Simulation summary

rhombohedral Ge<sub>2</sub>SiN<sub>4</sub> (#160), -0.75% biaxial strain in the (0001) plane by DFT (PBE) → electron effective mass 0.38 m₀
trigonal ordered Cd<sub>0.5</sub>Zn<sub>0.5</sub>S<sub>0.5</sub>Se<sub>0.5</sub> (#156), -0.75% biaxial strain in the (0001) plane by Stillinger-Weber (force field) → mean atomic volume 23.5 Å³ per atom
tetragonal La<sub>3</sub>FeAl<sub>2</sub>O<sub>9</sub> (#123) by SevenNet-0 (machine-learned potential) → mean atomic volume 11.5 Å³ per atom
rhombohedral Ag<sub>2</sub>FeO<sub>2</sub> (#166) by DFT (PBE) → mean atomic volume 12.5 Å³ per atom
tetragonal Ca<sub>2</sub>BiNbO<sub>6</sub> (#123) by MACE-MPA-0 (machine-learned potential) → lowest optical phonon frequency at Γ (imaginary shown as negative) -232.0 cm⁻¹
Ga3P2As (P3m1), +1.6% biaxial strain in the (0001) plane by PBE+D3 → electron effective mass 0.19 m₀
tetragonal LuTiAl<sub>2</sub>O<sub>6</sub> (#123) by SevenNet-0 (machine-learned potential) → E<sub>form</sub> -2.74 eV/atom
orthorhombic InGaAlP<sub>3</sub> (#44) by DFT (PBEsol) → E<sub>form</sub> -0.38 eV/atom
rhombohedral YIn<sub>2</sub>AlO<sub>6</sub> (#146), -0.8% uniaxial strain along [0001] by HSE06@PBE → theoretical direct band gap 3.987 eV
hexagonal LaAl<sub>2</sub> (#191) by DFT (PBEsol) (remark: without LO-TO splitting) → highest-frequency Γ mode without LO–TO splitting 334 cm⁻¹
trigonal RuNi<sub>2</sub>Ge<sub>6</sub> (#164) by LAK (remark: doubtful) → DOS near E<sub>F</sub> (about ±0.2 eV) 0.369 states/eV per atom
4H-Ag, +2.25% shear strain between [1-100] and [0001] by EAM (force field) → E<sub>strained</sub> − E<sub>unstrained</sub> 0.633 meV atom⁻¹, tangential stress 0.523 GPa
BiSb (R3m) by DFT (PBEsol) → lowest optical phonon frequency at Γ (imaginary shown as negative) 85.06 cm⁻¹
trigonal ordered W<sub>0.5</sub>Mo<sub>0.5</sub>S<sub>0.5</sub>Se<sub>1.5</sub> (#156) by PBE0@PBE → theoretical direct band gap 2.465 eV
tetragonal Sr<sub>2</sub>TiNbO<sub>6</sub> (#123) by revTPSS → DOS near E<sub>F</sub> (about ±0.2 eV) 0.199 states/eV per atom
monoclinic ordered Ga<sub>0.5</sub>Al<sub>0.5</sub> (#8), +4.5% shear strain between [001] and [010] by WC → DOS near E<sub>F</sub> (about ±0.2 eV) 0.389 states/eV per atom, E<sub>strained</sub> − E<sub>unstrained</sub> 2.671 meV atom⁻¹, tangential stress 0.909 GPa